[r2SCAN meta-GGA] interstitial Sb in amorphous Ta4N5, optimized from starting points in the largest free-volume pockets, avg. over sites (remark: this method missed its lab check; a learned potential made the glass; an estimate, as the glass settled further at some sites; single hops understate the barrier to diffusion): insertion energy at the transition state of the easiest hop, with respect to bulk Sb = 4.33 eV
[TASK on r²SCAN+rVV10 geometries] short-circuited Au(001)/PbZr0.5Ti0.5O3(001)/Au(001) capacitor with a tetragonal P4mm film, 16 cation planes thick, ending in (Zr,Ti)O2 below and PbO above, ordered alloy, fcc Au strained to fit the film, abrupt single-domain model, polarized toward the top interface (remark: the same calculation in HSE06 missed its lab check; sensitive to the k-mesh): EC − EF at the interface that the polarisation points away from = 2.35 eV, conduction-band offset from the electrode Fermi level (P toward the interface) = 1.04 eV, hole SBH at the interface on the tail side of the polarization vector = 1.08 eV, p-type SBH (polarization into the interface) = 2.38 eV
[r2SCAN meta-GGA] amorphous In-Ga-Zn-O (In:Ga:Zn = 5:1:6), O atom (bonded to 2 In and 2 Zn; 3.60 Å from the defect) at interstitial H (charge +1; as a hydroxyl; nearest metals Ga at 2.6 Å, In at 2.7 Å, In at 2.8 Å, In at 2.9 Å and Zn at 3.3 Å) (remark: such values missed their lab check; a learned potential made the glass; the sign means little, as η is near 1): ¹⁷O C_Q = -2.77 MHz, η (EFG) = 0.94
[DD-RSH-CAM] zinc-blende aluminum phosphide (F-43m), Ir_Al center: photoluminescence linewidth at 300 K for recombination of a conduction-band electron with the defect in charge state +1 = 0.29 eV